According to HSE, NiNaF3 (Pm-3m) (on the lattice of NiHgF3) has a magnetic moment of 0.4 μB/atom. In experiments on unstrained NiNaF3 (phase not stated), the saturation moment per atom is 0.0118 μB (in a saturating field, 77 K, weak ferromagnetic moment of canted antiferromagnet).
At the MS2 level, Fe1 La2 S6 V1 (Fm-3m) shows a magnetic moment of 0.1 μB/atom.
According to r²SCAN, Mn1 S1 (Fm-3m) (remark: not the ground state) has a magnetic moment of 2.5 μB/atom.
According to GGA-PBE, Ag1 Cr1 Hf1 S4 (P2/m) ([100] axis strained uniaxially by +1.6%) has a magnetic moment of 0.4 μB/atom.
At the r²SCAN level, I2 Mn1 (P-3m1) (under 6 GPa) (remark: not the ground state) shows a magnetic moment of 1.7 μB/atom.
At the revPBE level, Hf1 Nb1 Se8 V2 (P2/m) (remark: doubtful: the cells may differ in a second way, such as a distortion that only some of them made, so their differences needn't come from the stated change) shows a magnetic moment of 0.2 μB/atom.
At the GGA-PBE level, As4 Ca2 Fe1 Mo1 (P-4m2) (under 6 GPa) shows a magnetic moment of 0.3 μB/atom.
At the PBE+U level, Mn2 O6 Sb1 (P4_2/mnm) shows a magnetic moment of 0.8 μB/atom.
At the GGA-PBEsol level, VNiSi (F-43m) shows a magnetic moment of 0.3 μB/atom.
At the rev-vdW-DF2 level, MnAuP (P-62m) (on the lattice of MnNiP) shows a magnetic moment of 0.4 μB/atom.
At the optB86b-vdW level, Ir1 Na2 O3 (C2/m) shows a magnetic moment of 0.2 μB/atom.
According to GGA-PBE, Al1 Co1 Cu1 Ir1 (F-43m) has a magnetic moment of 0.3 μB/atom.
At the PBEsol+U level, defect chalcopyrite MnGa2S4 shows a magnetic moment of 0.7 μB/atom.
According to r²SCAN, Al5 Co2 Cu3 (P4/mmm) (in the unit cell of Pt2Cu3Al5) has a magnetic moment of 0.1 μB/atom.
According to GGA-PBE, Li2 O2 V1 (C2/m) has a magnetic moment of 0.0 μB/atom.
According to r²SCAN, Ba2OsInO6 (Fm-3m) (remark: not the ground state) has a magnetic moment of 0.3 μB/atom.
According to LDA, B20 MnSi (P213) has a magnetic moment of 0.5 μB/atom. Measurements on MnSi (P213) find a saturation moment per atom of 0.2 μB (below Curie temperature).
At the RPBE level, RuFeAl2 (P4/mmm) (remark: doubtful) shows a magnetic moment of 0.3 μB/atom.
According to LDA, hexagonal GdCl3 ([0001] axis strained uniaxially by -1%) has a magnetic moment of 1.8 μB/atom. When unstrained GdCl3 (P63/m) is measured, the saturation moment per atom is 1.75 μB.
According to GGA-PBEsol, Co1 F6 K2 Mn1 (P4/mmm) ([100] axis strained uniaxially by +0.8%) (remark: not the ground state) has a magnetic moment of 0.8 μB/atom.
At the GGA-PBEsol level, Cd1 Cu2 O4 Sn1 (P-3m1) (under 20 GPa) shows a magnetic moment of 0.1 μB/atom.
According to r²SCAN, Fe1 O2 Zn1 (P4/mmm) (in the unit cell of CdFeO2) has a magnetic moment of 0.9 μB/atom.
At the GGA-PBE level, Ag1 Al2 Co1 (P4/mmm) shows a magnetic moment of 0.1 μB/atom.
According to vdW-DF-C09, scacchite (MnCl2) (remark: not the ground state) has a magnetic moment of 1.7 μB/atom.